DFT results

- ilmenite-type zinc metasilicate, under uniaxial strain of +3.6% in the [0001] direction: HSE06+BSE BSE refractive index at 589 nm 1.932 [expt.: unstrained ZnSiO3 (amorphous): refractive index 1.65 (at 589 nm)]
- monoclinic lead zirconate in P2₁/m: HSE06+BSE BSE refractive index at 589 nm 2.658 [expt.: PbZrO3 (Pbam): refractive index 2.16 (at 589 nm, least principal value)]
- cubic RbYbBr₃ in Pm-3m: HSE06+BSE BSE refractive index at 589 nm 1.914
- alpha-PbO in P4/nmm, +2% uniaxial strain along [100]: HSE06+BSE BSE refractive index at 589 nm 2.965 [expt.: unstrained PbO (litharge, P4/nmm): refractive index 2.665]
- kyanite (Al2SiO5) in P-1, +3% uniaxial strain along [010]: G0W0+BSE BSE refractive index at 589 nm 1.697 [expt.: unstrained Al2SiO5 (kyanite, P-1): refractive index 1.72 (natural mineral)]
- cotunnite hafnium oxide, (001)-plane biaxial strain: +3%, cell clamped out of plane: HSE06+BSE BSE refractive index at 589 nm 2.357 [expt.: unstrained HfO2 (phase not stated): refractive index 1.95 (infrared)]
- monoclinic CdClI in P2₁/m: HSE06+BSE BSE refractive index at 589 nm 2.275
- tetragonal Ca₂HfO₄ in I4/mmm, P = 15 GPa: HSE06+BSE BSE refractive index at 589 nm 2.088